Simulation summary

| Compound | System | Method | Remark | Electron affinity [eV] |
|---|---|---|---|---|
| BiSbSeTe2 | sheet, two layers, parallel, Te over Te | PBE+D3 | doubtful | 4.35 |
| InSe | sheet, double layer, interlayer rotation 180°, Se at the In top site | PBE+D4 | - | 4.59 |
| PbI2 | sheet | revPBE+D3 | - | 3.67 |
| Bi2Se3 | sheet, double layer, interlayer rotation 180°, Se at the Bi top site | PBE+D3(BJ) | - | 5.03 |
| LuTlPI | sheet | rVV10 | doubtful | 3.27 |
| GeC | sheet | GGA-PBE | - | 2.69 |
| SnS2 | sheet, two layers, turned 180°, S over S | PBEsol+D3(BJ) | - | 5.65 |
| GaSe | sheet | PBEsol+D3(BJ) | - | 3.45 |
| InTe | sheet, two monolayers stacked with a 180° twist, tellurium over hollow sites | LDA | - | 4.09 |
| Bi2Se2Te | sheet, 2L, θ = 180°, Se atop Se | LDA | - | 5.11 |
| MoTe2 | sheet, bilayer, parallel stacking, Te over Te | r2SCAN+rVV10 | - | 3.86 |
| MoS2 | sheet, two layers, turned 180°, S over S | HSE | - | 3.95 |
| AlInCdS4 | sheet, bilayer, one layer rotated by 180°, S over deeper-lying S | RPBE+D3 | doubtful | 3.95 |
| In2SeS | sheet | PBE+D2 | doubtful | 4.55 |
| InS | sheet, 2L, θ = 180°, S atop S | PBEsol+D3 | - | 4.91 |
| HfSe2 | sheet, 2L, θ = 180°, Se atop Se | PBE+D3(BJ) | - | 5.51 |
| ordered In0.5Ga0.5Se | sheet, two monolayers stacked with a 180° twist, selenium over hollow sites | PBE+D3(BJ)+SOC | doubtful | 4.37 |
| ZrSeTe | sheet | LDA | doubtful | 5.44 |
| WTe2 | sheet, two layers, parallel, Te over Te | TPSS | - | 3.62 |
| PtO2 | sheet, bilayer, one layer rotated by 180°, O over deeper-lying O | r²SCAN | - | 5.55 |
| PtSe2 | sheet, 2L, θ = 180°, Se atop Se | PBE+D3(BJ) | - | 4.49 |
| HfSSe | sheet | GGA-PBEsol | - | 5.11 |
| PtSSe | sheet | PBE+D3(BJ) | doubtful | 4.78 |
| BiSbTe3 | sheet, bilayer, one layer rotated by 180°, Te over deeper-lying Te | HSEsol | doubtful | 4.41 |
| GeBi2Te4 | sheet | LDA | doubtful | 4.36 |
| Bi2Te2S | sheet | HSE06@PBE | - | 4.30 |
| Bi2SeTe2 | sheet | r²SCAN | - | 4.37 |
| WS2 | sheet | LAK | - | 3.75 |